Simulation summary

GGA-PBEsol run on rutile-type TiO2 with 4 substitutional F on the O sublattice and 1 vacancy on the Ti sublattice per 16-formula-unit cell, lowest-energy configuration in the search, zero-stress geometry, symmetry P1, a ≤ b along the parent rutile axes (remark: the same calculation in r2SCAN+rVV10 missed its lab check; the cell is polar, so this may be a frozen ferroelectric's response; undoped rutile TiO2 comes out much too soft) finished: soft-mode frequency along the a axis = 53 cm-1, b-axis soft-mode frequency = 53 cm-1, soft-mode frequency along the c axis = 53 cm-1, fraction of the a-axis ionic permittivity due to the soft mode = 0.29, soft-mode share of the b-axis lattice permittivity = 0.47, soft-mode fraction of the ionic dielectric constant along c = 0.10